Calculated properties

We ran r2SCAN on CoFeNb2B2 (Pmc21) and found that its total magnetic moment per atom is 0.50 μB/atom.
We ran r2SCAN on Nb4Ag2O11 (Cm) and found that its total magnetic moment per atom is 0.00 μB/atom.
When Mn3Li2O4 (R-3m) is calculated with r2SCAN, the total magnetic moment per atom is 0.00 μB/atom.
When AlCrO7As (P1) is calculated with r2SCAN, the total magnetic moment per atom is 0.00 μB/atom.
When Ba4KSb3O (I4/mcm) is calculated with r2SCAN, the total magnetic moment per atom is 0.00 μB/atom.
When CrP (Pnma) is calculated with r2SCAN, the total magnetic moment per atom is 0.00 μB/atom.
We ran r2SCAN on YRbTe2 (P63/mmc) and found that its total magnetic moment per atom is 0.00 μB/atom.
We ran r2SCAN on Ga6Fe6Ti (Immm) and found that its total magnetic moment per atom is 1.06 μB/atom.
When SrRaI4 (P21) is calculated with HSEsol, the total magnetic moment per atom is 0.00 μB/atom.
We ran r2SCAN on RbCl3 (Pm-3n) and found that its total magnetic moment per atom is 0.00 μB/atom.
When LiGe2N3 (Imm2) is calculated with r2SCAN, the total magnetic moment per atom is 0.00 μB/atom.
We ran HSEsol on CsLuSiS4 (C2/m) and found that its total magnetic moment per atom is 0.00 μB/atom.
When AlAg2LiF6 (Fm-3m) is calculated with r2SCAN, the total magnetic moment per atom is 0.00 μB/atom.
We ran PBE on MnAg2F6 (P42/mnm) and found that its total magnetic moment per atom is 0.33 μB/atom.
When Cd2Na2O3 (Imma) is calculated with r2SCAN+U, the total magnetic moment per atom is 0.00 μB/atom.
When Li5AlSi (R3m) is calculated with PBE, the total magnetic moment per atom is 0.00 μB/atom.
We ran r2SCAN on ZnBaSb (P-62m) and found that its total magnetic moment per atom is 0.00 μB/atom.
When MnTcP (Pnma) is calculated with r2SCAN, the total magnetic moment per atom is 0.00 μB/atom.
When InNi2Nb2 (P4/mbm) is calculated with r2SCAN, the total magnetic moment per atom is 0.00 μB/atom.
When Sb6O13 (Cm) is calculated with PBE, the total magnetic moment per atom is 0.00 μB/atom.
We ran r2SCAN+rVV10 on SrSnS2 (P21/c) and found that its total magnetic moment per atom is 0.00 μB/atom.
When Ni4Hf3Sb4 (Amm2) is calculated with r2SCAN+rVV10, the total magnetic moment per atom is 0.00 μB/atom.
We ran r2SCAN+D4 on C2H4OBr2 (P21212) and found that its total magnetic moment per atom is 0.00 μB/atom.
We ran PBE on Co3Ta (R-3m) and found that its total magnetic moment per atom is 0.00 μB/atom.
When GaNi2Tb (Pmma) is calculated with PBE (remark: 4f moments left out), the total magnetic moment per atom is 0.00 μB/atom.
We ran r2SCAN on AlTlTe2 (I4/mcm) and found that its total magnetic moment per atom is 0.00 μB/atom.
When AuCd (P213) is calculated with r2SCAN, the total magnetic moment per atom is 0.00 μB/atom.
We ran r2SCAN+U on Cr10Sr3O16 (P21/m) (remark: the magnetic order is undecided) and found that its total magnetic moment per atom is 0.00 μB/atom.
When BaHAt (R-3m) is calculated with r2SCAN+rVV10, the total magnetic moment per atom is 0.00 μB/atom.
When Pd2MnLiO4 (Cccm) is calculated with r2SCAN+U, the total magnetic moment per atom is 0.00 μB/atom.
We ran r2SCAN+rVV10 on Cs2Pd3Se4 (Fmmm) and found that its total magnetic moment per atom is 0.00 μB/atom.
We ran optB86b-vdW on AuAgI4 (P21/c) and found that its total magnetic moment per atom is 0.00 μB/atom.